r2SCAN+rVV10 predicts that CsNdZnTe3 in Cmcm has an elongation of the equilibrium shape of 1.13, a flatness of the equilibrium shape of 1.44, a share of the equilibrium shape on its main form of face of 38 %, a mean surface energy of the equilibrium shape of 0.37 J/m², a formation energy of a 5 nm particle of -1.194 eV per atom and a sphericity of the equilibrium shape of 0.882.